r2SCAN run on monoclinic Cu4Y4K2Se9 (C2/m), neutral selenium vacancy (site 2 of 5), 38-atom simulation cell finished: maximum host-atom displacement = 1.297 Å
r2SCAN run on cubic Al2YLa (Fm-3m), neutral boron in an interstitial position, 32-atom simulation cell finished: maximum host-atom displacement = 0.167 Å
r2SCAN run on Pt2NiCuAl2 (R3m), neutral H interstitial, 24-atom cell finished: maximum host-atom displacement = 0.132 Å
r2SCAN run on trigonal Ag3RbSe2 (P-3m1), neutral native selenium interstitial, 36-atom simulation cell finished: maximum host-atom displacement = 0.193 Å
r2SCAN run on Sn2Ge5C (Pm), neutral Ge vacancy (site 4 of 5), 32-atom cell finished: maximum host-atom displacement = 2.216 Å
r2SCAN run on cubic InCu6O8Cl (Fm-3m), neutral native indium interstitial, 32-atom simulation cell finished: maximum host-atom displacement = 2.034 Å
r2SCAN run on LaAl2Si2 (P-3m1), neutral Al interstitial, 45-atom cell finished: maximum host-atom displacement = 0.148 Å
r2SCAN run on trigonal Zn4SSe3 (P3m1), neutral copper in an interstitial position, 32-atom simulation cell finished: maximum host-atom displacement = 0.189 Å